First-principles data

Q: What does r2SCAN molecular dynamics give for one impact of a neutral 50 eV Ar atom on pristine tungsten (110) surface (incident along the normal, on a line that passes 0.87 Å from W at the top and 0.84 Å from W 2.1 Å below the top, slab at 0 K) (remark: not checked against measurements; one trajectory, not a mean)?
A: The number of broken bonds remaining in the slab is 0.00.

Q: What does r2SCAN molecular dynamics give for one impact of a neutral 5 eV H atom on pristine monoclinic HfO2(-111) (incident along the normal, aimed at a point 0.1 Å from the highest Hf atom, on a line that passes 1.69 Å from O at the top and 0.10 Å from Hf 0.9 Å below the top, slab at 0 K) (remark: not checked against measurements; one trajectory, not a mean)?
A: The number of broken bonds remaining in the slab is 0.00.